Calculated properties

cubic ZnO (zinc monoxide) in F-43m, #216, at 9 GPa by revPBE+D3(BJ) => directional harmonic mean hole mass ⟨1/m_h*⟩⁻¹ 0.443 m0; vs expt.: ZnO (wurtzite, P63mc) at ambient pressure: hole mass = 0.59 m_e
tetragonal Cd2HgS2Se in I-4m2, #119 by PET-MAD-S 1.6 (machine-learned potential) => volume per atom 26.8 Å³ per atom